{"formula": "underdense amorphous InGaZnO4 of density 4.75 g/cm³", "case": "hydroxyl's O at an O vacancy holding two H (charge +2)", "xc": "LAK ΔSCF on r2SCAN geometries", "remark": "a learned potential made the glass; some sites include a lasting rearrangement of the glass", "1σ width of the O 1s core-level shift (CLS) distribution for 8 sites [eV]": 0.28}